DFT results

According to Boltzmann equation in PBEsol, Ag2ZnSiTe4 (I-4) (temperature: 300) has a mean lattice thermal conductivity at 300 K by the Boltzmann equation in PBEsol of 1.69 W/(m K), a lattice thermal conductivity in its worst direction at 300 K by the Boltzmann equation in PBEsol of 1.62 W/(m K), a ratio of the best direction's lattice thermal conductivity to the worst's at 300 K by the Boltzmann equation in PBEsol of 1.07, a mean width of the phonons, as a share of their frequency, at 300 K by the Boltzmann equation in PBEsol of 3.35 % and a share of the lattice thermal conductivity that is tunnelling between modes at 300 K by the Boltzmann equation in PBEsol of 5.03 %.

At the r2SCAN meta-GGA level, Ba₃InP₃ (Pnma) shows a net magnetic moment of 0.00 μB per atom.

At the Boltzmann equation in PET-MAD, on a structure that the potential relaxed and DFT didn't, with S's mass set to 128 level, Ca₂SF₂ (P3̄m1) (temperature: 300, mass of: S, mass: 128.0) shows a share of the lattice thermal conductivity that is tunnelling between modes at 300 K by the Boltzmann equation in a learned potential, with one element's mass changed of 11.62 %, a share of the heat-carrying phonons' scattering that is by four-phonon collisions at 300 K by the Boltzmann equation in a learned potential, with one element's mass changed of 4.9 %, a free path beyond which half of the heat is carried at 300 K by the Boltzmann equation in a learned potential, with one element's mass changed of 17.4 nm, a lattice thermal conductivity along a at 300 K by the Boltzmann equation in a learned potential, with one element's mass changed of 3.82 W/(m K), a lattice thermal conductivity along b at 300 K by the Boltzmann equation in a learned potential, with one element's mass changed of 3.82 W/(m K) and a lattice thermal conductivity along c at 300 K by the Boltzmann equation in a learned potential, with one element's mass changed of 2.77 W/(m K).

According to r2SCAN meta-GGA, Ta₉Os₈AuSn₃Sb₆ (P31m) has a bulk modulus of 195 GPa.

At the r2SCAN meta-GGA level, Ba₂In₂O₄(O₂) (Amm2) shows a net magnetic moment of 0.00 μB per atom.

At the Boltzmann equation in the hybrid HSE06 level, h-MgO (temperature: 300, grain: 1) shows a mean lattice thermal conductivity at 300 K by the Boltzmann equation in HSE06 of 78.00 W/(m K), a lattice thermal conductivity in its worst direction at 300 K by the Boltzmann equation in HSE06 of 56.09 W/(m K), a ratio of the best direction's lattice thermal conductivity to the worst's at 300 K by the Boltzmann equation in HSE06 of 2.17, a mean width of the phonons, as a share of their frequency, at 300 K by the Boltzmann equation in HSE06 of 0.80 %, a share of the lattice thermal conductivity that is tunnelling between modes at 300 K by the Boltzmann equation in HSE06 of 0.00 % and a mean lattice thermal conductivity in grains of 1 nm at 300 K by the Boltzmann equation in HSE06 of 2.57 W/(m K). Experiment gives MgO (Fm-3m) a thermal conductivity of 36 W/(m K) (approximate value).

According to r²SCAN+rVV10, Tl₄BaS₇ (Pmn2₁) has a formation energy of -0.58 eV per atom.

At the r²SCAN+rVV10 level, a (041)-oriented YGe₃ surface (Cmcm) shows a surface energy of 1.10 J/m².

At the r2SCAN meta-GGA level, CrMnCo₄GaSn (P4/mmm) shows a volume of 12.3 Å³ per atom.

At the r2SCAN meta-GGA level, Ti3MoZn (I4mm) shows a net magnetic moment of 0.00 μB per atom.

At the GW (G₀W₀@HSE06) level, Sb₃Se₂ (C2/m) (start: HSE06) shows a theoretical band gap of 0.50 eV.

According to r²SCAN+rVV10, the (102) surface of Tl3LaS3 (P21/m) has a surface energy of 0.23 J/m².

At the r2SCAN meta-GGA level, GaVO₄ (I4̄) shows a density of 2.64 g/cm³, an energy above competing phases of 40 meV/atom and a cohesive energy of 5.41 eV/atom.

At the r²SCAN+rVV10 level, CsAlTe₂ (C2/c) shows a density of 4.41 g/cm³, an energy above competing phases of -106 meV/atom and a cohesive energy of 3.39 eV/atom.

At the r2SCAN meta-GGA level, GaV4N3 (P63/mmc) shows a formation energy of -1.03 eV per atom.

At the r2SCAN meta-GGA level, a (113)-oriented Fe₂CoNi surface (P2/m) shows a work function of 4.79 eV.

According to r2SCAN meta-GGA, Ni₂SbAs (P6̄m2) has a density of 8.33 g/cm³, an energy above competing phases of 36 meV/atom, a cohesive energy of 3.92 eV/atom and a states at Fermi level of 0.43 per eV per atom.

According to r2SCAN meta-GGA, a (0001)-oriented TiNi₃ surface (P6₃/mmc) (ISPIN = 1) has a work function of 4.97 eV.

According to r2SCAN meta-GGA, NbCuGa₂ (P4/mmm) has a bulk modulus of 152 GPa.

At the HSE06 hybrid DFT level, Ba₃NiO₄ (R3̄) shows a highest vibration at Γ, without the longitudinal shift, in HSE06 of 600 cm⁻¹, a scattering efficiency of the strongest Raman line above 50 cm⁻¹ in HSE06 of 51.5 10⁻⁹ per cm and steradian, a scattering efficiency of all the Raman lines above 50 cm⁻¹, longitudinal ones aside, in HSE06 of 170.0 10⁻⁹ per cm and steradian and a share of the strongest Raman line in the spectrum's area, in HSE06 of 30 %.

At the r2SCAN meta-GGA level, ZrNb₂C₃ (I4/mmm) shows a density of 7.34 g/cm³, a cohesive energy of 7.65 eV/atom and a states at Fermi level of 0.319 per eV per atom.

At the r²SCAN+rVV10 level, Ba₃Cu₃Ge₂₀ (Pm3̄n) shows a volume of 22.6 Å³ per atom.

According to HSE06 hybrid DFT, ZrSe₃ (P2₁/m) has a least vertical distance from the electrons' band to the next, near its edge, in HSE06, up to 5 eV of 0.19 eV and a limited density-of-states mass of the electrons in HSE06 of 0.80 mₑ.

At the r²SCAN+rVV10 level, Ti₂NbO (P2₁) shows a bulk modulus of 189 GPa.

According to HSE06 hybrid DFT, YScN₂ (R3̄m) has a theoretical least direct gap of 1.71 eV.

According to r2SCAN meta-GGA, Sc8MgRu12Sn3 (I4/mmm) has a net magnetic moment of 0.00 μB per atom.

According to r²SCAN+rVV10, a (111̄)-oriented Ag₂SiTe₃ surface (Cc) has a surface energy of 0.40 J/m².

According to r2SCAN meta-GGA, TaCrGe (P6̄2m) has a shear modulus of 91 GPa and a Young's modulus of 229 GPa.

According to r²SCAN with the gap of HSE06, with independent particles, YMg₃As₃ (R3̄) has a highest principal refractive index at 1310 nm of 3.15.

At the r²SCAN+U level, PtTiO₄ (I4₁md) (temperature: 300) shows a lattice thermal conductivity along c at 300 K by the Boltzmann equation in r2SCAN+U of 21.03 W/(m K).

According to r2SCAN meta-GGA, Mg₂InSbN₄ (I4̄2m) has a net magnetic moment of 0.00 μB per atom.

At the r2SCAN meta-GGA level, CdZnS₄ (P4̄) shows a formation energy of -0.43 eV per atom.